First-principles data

When the Ru-Sn compound RuSn$_{4}$ (P3$_{1}$21) is calculated with r2SCAN meta-GGA, the compression modulus is 83 GPa.
We ran TM on AlB2-type chromium diboride and found that its E$_{form}$ is -0.41 eV per atom. Experiment gives CrB2 (P6/mmm) a formation enthalpy of -31 kcal/mol (C32, hexagonal).
When SrLa2Cu3Ag3 (P-62m) is calculated with DFT (PBEsol), the mean atomic volume is 22.3 Å³ per atom.
When hcp ruthenium (P6$_{3}$/mmc) (+1.12% [1$\bar{1}$00]/[0001] shear strain) is calculated with DFT-LDA, the calculated VBM–CBM gap is 0.00 eV. Experimentally, unstrained Ru (hexagonal, P63/mmc) has a band gap of 0 eV (a metal, no gap).